First-principles data

We ran LAK with a full core hole on r2SCAN geometries on the mean spectrum of 32 random O atoms in amorphous InGaZnO4 of low density (5.53 g/cm³) (defect-free, 1 eV broadening, energy scale calibrated to ZnO's measured peak) (remark: such values missed their lab check; a learned potential made the glass) and found that its leading-edge position of the O K-edge XAS at σ<sub>abs</sub> = 0.25 Mb is 531.83 eV, its absorption-weighted mean photon energy ⟨E⟩ at the O K edge from 528 to 548 eV is 538.48 eV and its energy of the sole O K-edge XANES peak is 534.0 eV. When an O atom (neighbours Ga at 1.80 Å (which has 4 O), Ga at 1.96 Å (6 O), In at 2.09 Å (5 O)) in amorphous phase of In-Ga-Zn-O with 1:1:2 cation stoichiometry (quenched sample no. 2, free of defects, convolved with a 1 eV broadening function, energies calibrated on the observed peak of ZnO) is calculated with LAK with a full core hole on r2SCAN geometries (remark: such values missed their lab check; a learned potential made the glass), the leading-edge position of the O K-edge XAS at σ<sub>abs</sub> = 0.25 Mb is 532.02 eV, the absorption-weighted mean photon energy ⟨E⟩ at the O K edge from 528 to 548 eV is 538.94 eV, the energy position of peak 1 of 3 in the O K-edge X-ray absorption near-edge structure is 535.7 eV, the energy position of oxygen K-edge XANES peak 2 of 3 is 540.3 eV and the energy of the 3rd of 3 peaks in the O K-edge XAS spectrum is 546.2 eV. When an O atom (neighbours Ga at 1.82 Å (which has 4 O), In at 2.23 Å (6 O), In at 2.24 Å (5 O), Zn at 2.44 Å (5 O)) in amorphous phase of In-Ga-Zn-O with 2:1:1 cation stoichiometry (quenched sample no. 2, free of defects, convolved with a 1 eV broadening function, energies calibrated on the observed peak of ZnO) is calculated with LAK with a full core hole on r2SCAN geometries (remark: such values missed their lab check; a learned potential made the glass), the leading-edge position of the O K-edge XAS at σ<sub>abs</sub> = 0.25 Mb is 531.58 eV, the absorption-weighted mean photon energy ⟨E⟩ at the O K edge from 528 to 548 eV is 538.08 eV, the energy position of peak 1 of 2 in the O K-edge X-ray absorption near-edge structure is 533.6 eV and the energy position of oxygen K-edge XANES peak 2 of 2 is 539.6 eV. We ran r2SCAN with a full core hole on an O atom (neighbours In at 2.12 Å (which has 5 O), In at 2.16 Å (6 O), In at 2.25 Å (6 O), In at 2.37 Å (6 O)) in amorphous phase of In-Ga-Zn-O with 4:2:3 cation stoichiometry (quenched sample no. 1, free of defects, convolved with a 1 eV broadening function, energies calibrated on the observed peak of ZnO) (remark: such values missed their lab check; a learned potential made the glass) and found that its leading-edge position of the O K-edge XAS at σ<sub>abs</sub> = 0.25 Mb is 531.47 eV, its absorption-weighted mean photon energy ⟨E⟩ at the O K edge from 528 to 548 eV is 538.30 eV, its energy position of peak 1 of 2 in the O K-edge X-ray absorption near-edge structure is 532.9 eV and its energy position of oxygen K-edge XANES peak 2 of 2 is 538.9 eV. We ran r2SCAN with a full core hole on an O atom (neighbours Ga at 1.95 Å (which has 5 O), In at 2.15 Å (6 O), In at 2.19 Å (5 O), In at 2.31 Å (6 O)) in amorphous phase of In-Ga-Zn-O with 4:1:1 cation stoichiometry (quenched sample no. 2, free of defects, convolved with a 1 eV broadening function, energies calibrated on the observed peak of ZnO) (remark: such values missed their lab check; a learned potential made the glass) and found that its leading-edge position of the O K-edge XAS at σ<sub>abs</sub> = 0.25 Mb is 532.05 eV, its absorption-weighted mean photon energy ⟨E⟩ at the O K edge from 528 to 548 eV is 538.30 eV, its energy position of peak 1 of 2 in the O K-edge X-ray absorption near-edge structure is 533.4 eV and its energy position of oxygen K-edge XANES peak 2 of 2 is 539.0 eV. When an O atom (neighbours Ga at 1.80 Å (which has 4 O), In at 2.14 Å (6 O), In at 2.15 Å (5 O)) in amorphous In-Ga-Zn oxide (In:Ga:Zn = 1:2:1) (defect-free, quenched sample 1, 1 eV broadening, energy scale calibrated to ZnO's measured peak) is calculated with r2SCAN with a full core hole (remark: such values missed their lab check; a learned potential made the glass), the leading-edge position of the O K-edge XAS at σ<sub>abs</sub> = 0.25 Mb is 531.94 eV, the absorption-weighted mean photon energy ⟨E⟩ at the O K edge from 528 to 548 eV is 538.16 eV, the energy position of peak 1 of 2 in the O K-edge X-ray absorption near-edge structure is 535.2 eV and the energy position of oxygen K-edge XANES peak 2 of 2 is 539.8 eV. When an O atom (neighbours Ga at 1.82 Å (which has 4 O), Ga at 1.90 Å (4 O), In at 2.25 Å (5 O), In at 2.56 Å (7 O); 2.57 Å from the defect) at an O vacancy (charge +2; the missing O was bonded to 2 In and 1 Ga; nearest metals Ga at 2.5 Å, In at 2.5 Å, In at 2.6 Å, Ga at 2.7 Å and In at 3.4 Å) in amorphous In-Ga mixed oxide with a molar In-to-Ga ratio of 1:1 (spectral broadening 1 eV, measured ZnO peak used as the energy calibration standard) is calculated with r2SCAN with half a core hole (remark: such values missed their lab check; a learned potential made the glass), the leading-edge position of the O K-edge XAS at σ<sub>abs</sub> = 0.25 Mb is 532.46 eV, the absorption-weighted mean photon energy ⟨E⟩ at the O K edge from 528 to 548 eV is 538.90 eV, the energy position of peak 1 of 4 in the O K-edge X-ray absorption near-edge structure is 534.5 eV, the energy position of oxygen K-edge XANES peak 2 of 4 is 537.1 eV, the energy of the 3rd of 4 peaks in the O K-edge XAS spectrum is 541.3 eV and the oxygen K-edge absorption peak energy (4th of 4 peaks) is 544.2 eV. We ran LAK with a full core hole on r2SCAN geometries on an O atom (of a hydroxyl; neighbours In at 2.15 Å (which has 6 O), In at 2.18 Å (6 O), In at 2.54 Å (6 O); H at 0.993 Å; 0.99 Å from the defect) at interstitial H (charge +1; as a hydroxyl; nearest metals In at 2.6 Å, Zn at 2.6 Å, In at 2.7 Å, In at 2.9 Å and In at 3.0 Å) in amorphous In-Zn oxide (In:Zn = 1:1) (1 eV broadening, energy scale calibrated to ZnO's measured peak) (remark: such values missed their lab check; a learned potential made the glass; includes a lasting rearrangement of the glass) and found that its leading-edge position of the O K-edge XAS at σ<sub>abs</sub> = 0.25 Mb is 533.26 eV, its absorption-weighted mean photon energy ⟨E⟩ at the O K edge from 528 to 548 eV is 539.71 eV, its energy position of peak 1 of 3 in the O K-edge X-ray absorption near-edge structure is 534.7 eV, its energy position of oxygen K-edge XANES peak 2 of 3 is 537.3 eV and its energy of the 3rd of 3 peaks in the O K-edge XAS spectrum is 539.9 eV. We ran r2SCAN with a full core hole on an O atom (of a hydroxyl; neighbours Ga at 2.02 Å (which has 5 O), Zn at 2.07 Å (4 O), In at 2.48 Å (6 O); H at 0.979 Å; 0.98 Å from the defect) at interstitial H (charge +1; as a hydroxyl; nearest metals Ga at 2.5 Å, Zn at 2.6 Å, In at 2.8 Å, In at 2.8 Å and In at 3.0 Å) in amorphous In-Ga-Zn oxide (In:Ga:Zn = 2:2:1) (1 eV broadening, energy scale calibrated to ZnO's measured peak) (remark: such values missed their lab check; a learned potential made the glass) and found that its leading-edge position of the O K-edge XAS at σ<sub>abs</sub> = 0.25 Mb is 533.61 eV, its absorption-weighted mean photon energy ⟨E⟩ at the O K edge from 528 to 548 eV is 539.03 eV and its energy of the sole O K-edge XANES peak is 537.2 eV. When an O atom (neighbours Ga at 1.82 Å (which has 4 O), Ga at 1.87 Å (4 O), Zn at 2.02 Å (5 O)) in amorphous phase of In-Ga-Zn-O with 1:1:4 cation stoichiometry (defect-free quenched model 2 in its rearranged, lower-energy state, convolved with a 1 eV broadening function, energy axis calibrated on the observed ZnO peak) is calculated with r2SCAN with half a core hole (remark: such values missed their lab check; a learned potential made the glass), the leading-edge position of the O K-edge XAS at σ<sub>abs</sub> = 0.25 Mb is 532.33 eV, the absorption-weighted mean photon energy ⟨E⟩ at the O K edge from 528 to 548 eV is 539.16 eV, the energy position of peak 1 of 4 in the O K-edge X-ray absorption near-edge structure is 535.4 eV, the energy position of oxygen K-edge XANES peak 2 of 4 is 537.6 eV, the energy of the 3rd of 4 peaks in the O K-edge XAS spectrum is 543.6 eV and the oxygen K-edge absorption peak energy (4th of 4 peaks) is 545.7 eV. We ran r2SCAN with a full core hole on an O atom (neighbours Ga at 1.81 Å (which has 5 O), Zn at 2.01 Å (4 O), In at 2.09 Å (6 O), In at 2.48 Å (6 O)) in amorphous phase of In-Ga-Zn-O with 3:1:2 cation stoichiometry (quenched sample no. 2, free of defects, convolved with a 1 eV broadening function, energies calibrated on the observed peak of ZnO) (remark: such values missed their lab check; a learned potential made the glass) and found that its leading-edge position of the O K-edge XAS at σ<sub>abs</sub> = 0.25 Mb is 532.29 eV, its absorption-weighted mean photon energy ⟨E⟩ at the O K edge from 528 to 548 eV is 538.92 eV, its energy position of peak 1 of 5 in the O K-edge X-ray absorption near-edge structure is 534.6 eV, its energy position of oxygen K-edge XANES peak 2 of 5 is 535.9 eV, its energy of the 3rd of 5 peaks in the O K-edge XAS spectrum is 539.5 eV and its oxygen K-edge absorption peak energy (4th of 5 peaks) is 541.8 eV. We ran r2SCAN with a full core hole on an O atom (neighbours In at 2.10 Å (which has 6 O), In at 2.17 Å (7 O), In at 2.26 Å (6 O), In at 2.58 Å (6 O)) in amorphous In-Ga-Zn oxide (In:Ga:Zn = 10:1:1) (defect-free, quenched sample 2, 1 eV broadening, energy scale calibrated to ZnO's measured peak) (remark: such values missed their lab check; a learned potential made the glass) and found that its leading-edge position of the O K-edge XAS at σ<sub>abs</sub> = 0.25 Mb is 531.35 eV, its absorption-weighted mean photon energy ⟨E⟩ at the O K edge from 528 to 548 eV is 537.93 eV, its energy position of peak 1 of 2 in the O K-edge X-ray absorption near-edge structure is 533.2 eV and its energy position of oxygen K-edge XANES peak 2 of 2 is 538.0 eV. We ran r2SCAN with a full core hole on an O atom (of a hydroxyl; neighbours In at 2.14 Å (which has 6 O), In at 2.17 Å (6 O), In at 2.20 Å (5 O); H at 1.044 Å; 1.04 Å from the defect) at interstitial H (charge +1; as a hydroxyl; nearest metals In at 2.5 Å, In at 2.6 Å, In at 2.7 Å, In at 2.7 Å and In at 2.7 Å) in glassy In<sub>2</sub>O<sub>3</sub> (spectral broadening 1 eV, measured ZnO peak used as the energy calibration standard) (remark: such values missed their lab check; a learned potential made the glass) and found that its leading-edge position of the O K-edge XAS at σ<sub>abs</sub> = 0.25 Mb is 532.98 eV, its absorption-weighted mean photon energy ⟨E⟩ at the O K edge from 528 to 548 eV is 539.83 eV, its energy position of peak 1 of 2 in the O K-edge X-ray absorption near-edge structure is 534.3 eV and its energy position of oxygen K-edge XANES peak 2 of 2 is 540.8 eV. When an O atom (neighbours Zn at 1.89 Å (which has 3 O), Zn at 1.97 Å (4 O), Zn at 2.04 Å (4 O), Zn at 2.12 Å (4 O); 3.14 Å from the defect) at an O vacancy (charge +2; the missing O was bonded to 1 In and 3 Zn; nearest metals Zn at 2.2 Å, Zn at 2.6 Å, In at 2.7 Å, Zn at 2.7 Å and Zn at 3.3 Å) in amorphous In-Ga-Zn oxide (In:Ga:Zn = 3:1:1) (1 eV broadening, energy scale calibrated to ZnO's measured peak) is calculated with LAK with a full core hole on r2SCAN geometries (remark: such values missed their lab check; a learned potential made the glass), the leading-edge position of the O K-edge XAS at σ<sub>abs</sub> = 0.25 Mb is 531.97 eV, the absorption-weighted mean photon energy ⟨E⟩ at the O K edge from 528 to 548 eV is 538.33 eV and the energy of the sole O K-edge XANES peak is 535.1 eV. When an O atom (neighbours Zn at 1.84 Å (which has 3 O), Zn at 1.92 Å (4 O), Zn at 2.01 Å (4 O), Zn at 2.12 Å (5 O); 2.83 Å from the defect) at an O vacancy (charge +2; the missing O was bonded to 2 In and 1 Zn; nearest metals In at 2.3 Å, Zn at 2.3 Å, In at 2.7 Å, Zn at 2.8 Å and Zn at 2.9 Å) in amorphous In-Zn mixed oxide with a molar In-to-Zn ratio of 1:3 (spectral broadening 1 eV, measured ZnO peak used as the energy calibration standard) is calculated with r2SCAN with a full core hole (remark: such values missed their lab check; a learned potential made the glass), the leading-edge position of the O K-edge XAS at σ<sub>abs</sub> = 0.25 Mb is 531.68 eV, the absorption-weighted mean photon energy ⟨E⟩ at the O K edge from 528 to 548 eV is 538.67 eV, the energy position of peak 1 of 4 in the O K-edge X-ray absorption near-edge structure is 534.7 eV, the energy position of oxygen K-edge XANES peak 2 of 4 is 537.0 eV, the energy of the 3rd of 4 peaks in the O K-edge XAS spectrum is 538.7 eV and the oxygen K-edge absorption peak energy (4th of 4 peaks) is 541.8 eV. We ran r2SCAN with half a core hole on an O atom (neighbours Ga at 1.85 Å (which has 4 O), Ga at 1.88 Å (4 O), In at 2.12 Å (5 O); 3.12 Å from the defect) at an O vacancy (charge +2; the missing O was bonded to 1 In and 2 Ga; nearest metals Ga at 2.2 Å, In at 2.6 Å, Ga at 3.0 Å, Zn at 3.4 Å and In at 3.5 Å) in amorphous phase of In-Ga-Zn-O with 1:3:2 cation stoichiometry (spectral broadening 1 eV, measured ZnO peak used as the energy calibration standard) (remark: such values missed their lab check; a learned potential made the glass; includes a lasting rearrangement of the glass) and found that its leading-edge position of the O K-edge XAS at σ<sub>abs</sub> = 0.25 Mb is 532.07 eV, its absorption-weighted mean photon energy ⟨E⟩ at the O K edge from 528 to 548 eV is 539.16 eV, its energy position of peak 1 of 4 in the O K-edge X-ray absorption near-edge structure is 535.3 eV, its energy position of oxygen K-edge XANES peak 2 of 4 is 537.3 eV, its energy of the 3rd of 4 peaks in the O K-edge XAS spectrum is 539.3 eV and its oxygen K-edge absorption peak energy (4th of 4 peaks) is 544.7 eV. When an O atom (neighbours Ga at 1.88 Å (which has 5 O), Ga at 1.89 Å (5 O), Ga at 1.91 Å (5 O)) in glassy Ga<sub>2</sub>O<sub>3</sub> (quenched sample no. 4, free of defects, convolved with a 1 eV broadening function, energies calibrated on the observed peak of ZnO) is calculated with r2SCAN with half a core hole (remark: such values missed their lab check; a learned potential made the glass), the leading-edge position of the O K-edge XAS at σ<sub>abs</sub> = 0.25 Mb is 533.28 eV, the absorption-weighted mean photon energy ⟨E⟩ at the O K edge from 528 to 548 eV is 539.33 eV, the energy position of peak 1 of 3 in the O K-edge X-ray absorption near-edge structure is 535.1 eV, the energy position of oxygen K-edge XANES peak 2 of 3 is 538.2 eV and the energy of the 3rd of 3 peaks in the O K-edge XAS spectrum is 543.7 eV. When an O atom (neighbours Ga at 1.85 Å (which has 4 O), Zn at 1.97 Å (4 O), In at 2.11 Å (5 O), Zn at 2.46 Å (3 O); 3.19 Å from the defect) at an O vacancy (charge 0; the missing O was bonded to 2 In and 2 Zn; nearest metals Zn at 1.7 Å, Zn at 1.8 Å, In at 2.4 Å, In at 2.7 Å and Zn at 2.7 Å) in amorphous phase of In-Ga-Zn-O with 5:1:3 cation stoichiometry (spectral broadening 1 eV, measured ZnO peak used as the energy calibration standard) is calculated with r2SCAN with a full core hole (remark: such values missed their lab check; a learned potential made the glass), the leading-edge position of the O K-edge XAS at σ<sub>abs</sub> = 0.25 Mb is 531.85 eV, the absorption-weighted mean photon energy ⟨E⟩ at the O K edge from 528 to 548 eV is 538.40 eV and the energy of the sole O K-edge XANES peak is 534.9 eV. We ran LAK with a full core hole on r2SCAN geometries on an O atom (of a hydroxyl; neighbours Zn at 2.03 Å (which has 5 O), Zn at 2.10 Å (4 O), In at 2.23 Å (5 O); H at 0.976 Å; 0.98 Å from the defect) at interstitial H (charge +1; as a hydroxyl; nearest metals Zn at 2.5 Å, Zn at 2.6 Å, In at 2.8 Å, Zn at 2.9 Å and Zn at 3.0 Å) in amorphous phase of In-Ga-Zn-O with 2:1:2 cation stoichiometry (spectral broadening 1 eV, measured ZnO peak used as the energy calibration standard) (remark: such values missed their lab check; a learned potential made the glass) and found that its leading-edge position of the O K-edge XAS at σ<sub>abs</sub> = 0.25 Mb is 533.84 eV, its absorption-weighted mean photon energy ⟨E⟩ at the O K edge from 528 to 548 eV is 539.02 eV, its energy position of peak 1 of 4 in the O K-edge X-ray absorption near-edge structure is 535.9 eV, its energy position of oxygen K-edge XANES peak 2 of 4 is 537.2 eV, its energy of the 3rd of 4 peaks in the O K-edge XAS spectrum is 539.1 eV and its oxygen K-edge absorption peak energy (4th of 4 peaks) is 544.7 eV.